First-principles data

C15 TiCo2 (Fd-3m), Ta substituting for Co, 1 in 16 | LDA | density of states within about 0.4 eV of the Fermi level 1.391 states/eV per atom